Q: What does r²SCAN+rVV10 give for arsenic replacing molybdenum (As$_{Mo}$) in 2H-MoTe$_{2}$ (1 out of 8)?
A: The ΔE$_{sub}$ is 3.08 eV.

Task: estimate the PBEsol result for Cd substituting for In in InGa3N4 [R3m] (1 in 4).
Answer: ΔE$_{sub}$ 1.93 eV

Task: estimate the r²SCAN+SOC result for Pt substituting for Ag in Ca2Ni3AgSb4 [P-4m2] (1 in 4) (remark: doubtful: it includes the strain energy of another functional's geometry).
Answer: ΔE$_{sub}$ -0.94 eV

Q: What does PBEsol give for hafnium replacing scandium (Hf$_{Sc}$) in scandium indium aluminum nitride Sc$_{2}$In$_{2}$AlN$_{5}$ [R$\bar{3}$m] (1 out of 8)?
A: The ΔE$_{sub}$ is 0.71 eV.

Task: estimate the MS-B86bl result for zinc replacing aluminum (Zn$_{Al}$) (next to 2 As and 2 P) in Ga$_{3}$Al$_{4}$P$_{2}$As$_{5}$ [I$\bar{4}$m2] (1 out of 8) (remark: doubtful: it includes the strain energy of another functional's geometry).
Answer: ΔE$_{sub}$ 1.53 eV

Q: What does PBEsol give for antimony replacing lead (Sb$_{Pb}$) (site 3 of 5) in Pb$_{5}$CdSe$_{3}$Te$_{3}$ [Pmm2] (1 out of 10)?
A: The ΔE$_{sub}$ is 0.92 eV.

Q: What does PBEsol give for sodium replacing niobium (Na$_{Nb}$) in cubic perovskite BaNbO$_{3}$ (1 out of 8) (remark: doubtful)?
A: The ΔE$_{sub}$ is 1.06 eV.

Q: What does LDA give for zinc replacing germanium (Zn$_{Ge}$) in A15 Mo$_{3}$Ge (1 out of 8) (remark: doubtful: it includes the strain energy of another functional's geometry)?
A: The ΔE$_{sub}$ is 0.31 eV.

Q: What does MACE-MPA-0 (machine-learned potential) give for lithium replacing gold (Li$_{Au}$) in PtPd$_{2}$Au intermetallic [C2/m] (1 out of 9)?
A: The ΔE$_{sub}$ is -1.21 eV.

Q: What does PET-OMat-S (machine-learned potential) give for antimony replacing selenium (Sb$_{Se}$) (next to 2 Nb and 1 Rh) in RhNbSe$_{2}$Te$_{2}$ [Pm] (1 out of 8) (remark: doubtful: it includes the strain energy of another functional's geometry)?
A: The ΔE$_{sub}$ is 1.34 eV.

Q: What does PBEsol give for tantalum replacing magnesium (Ta$_{Mg}$) in bridgmanite (MgSiO$_{3}$) (1 out of 8)?
A: The ΔE$_{sub}$ is 8.06 eV.

Task: estimate the PET-OMat-S (machine-learned potential) result for palladium replacing platinum (Pd$_{Pt}$) (site 1 of 3) in barium platinum phosphide BaPt$_{2}$P$_{3}$ [P2$_{1}$/c] (1 out of 8).
Answer: ΔE$_{sub}$ 0.46 eV

Q: What does WC give for gallium replacing silicon (Ga$_{Si}$) (site 3 of 4) in SnGeSi$_{4}$N$_{8}$ [Pm] (1 out of 8) (remark: doubtful: it includes the strain energy of another functional's geometry)?
A: The ΔE$_{sub}$ is 3.95 eV.

Task: estimate the HSE06 result for Sn substituting for Al in Ir7Al [Fm-3m] (1 in 4).
Answer: ΔE$_{sub}$ 1.92 eV

Task: estimate the r²SCAN result for Ge substituting for In in Pt8In2P [Cmmm] (1 in 6).
Answer: ΔE$_{sub}$ 0.95 eV

Task: estimate the PBEsol result for strontium replacing barium (Sr$_{Ba}$) in barium gold oxide BaAu$_{2}$O$_{2}$ [Fddd] (1 out of 6).
Answer: ΔE$_{sub}$ 0.16 eV

Task: estimate the HSE06 result for magnesium replacing hafnium (Mg$_{Hf}$) in hafnium nickel silicide HfNi$_{2}$Si$_{2}$ [I4/mmm] (1 out of 5).
Answer: ΔE$_{sub}$ 2.23 eV

Q: What does PBEsol give for antimony replacing cobalt (Sb$_{Co}$) in L12 TiCo$_{3}$ (1 out of 24) (remark: doubtful)?
A: The ΔE$_{sub}$ is -0.50 eV.

Task: estimate the r²SCAN result for indium replacing germanium (In$_{Ge}$) in Ag$_{2}$GeSSe$_{2}$ [Cmc2$_{1}$] (1 out of 6).
Answer: ΔE$_{sub}$ -0.49 eV

Q: What does HSE06 give for Sn substituting for Si (site 2 of 2) in Mg3Y2Si3N8 [Pm] (1 in 6)?
A: The ΔE$_{sub}$ is 3.81 eV.

Task: estimate the SevenNet-l3i5 (machine-learned potential) result for germanium replacing silicon (Ge$_{Si}$) (next to 4 Hf, 2 Si and 3 Zr) in ordered Hf$_{0.5}$Zr$_{0.5}$Si [Amm2] (1 out of 12).
Answer: ΔE$_{sub}$ 0.33 eV

Task: estimate the PBEsol result for lithium replacing gallium (Li$_{Ga}$) in ordered Mg$_{7}$In$_{0.5}$Ga$_{0.5}$ [P4/mmm] (1 out of 4).
Answer: ΔE$_{sub}$ 0.35 eV

Task: estimate the PBEsol+D3(BJ) result for aluminum replacing cadmium (Al$_{Cd}$) in BeCdGe$_{2}$As$_{4}$ [I$\bar{4}$] (1 out of 5) (remark: doubtful: it includes the strain energy of another functional's geometry).
Answer: ΔE$_{sub}$ -0.25 eV

Task: estimate the r²SCAN result for silicon replacing cadmium (Si$_{Cd}$) in zinc-blende CdS (1 out of 16).
Answer: ΔE$_{sub}$ 2.84 eV